First-principles data

crystal  system  method  remark  incident electron energy at maximum ionization cross section [eV]
gaseous SiF4  name: silicon tetrafluoride  binary-encounter-Bethe (BEB) theory on Hartree-Fock orbitals with an ωB97M-V threshold  not checked against measurements; its ionization threshold is unsure  123
gaseous CF3C≡CH  name: 3,3,3-trifluoropropyne  binary-encounter-Bethe (BEB) theory on Hartree-Fock orbitals with an ωB97M-V threshold  not checked against measurements  103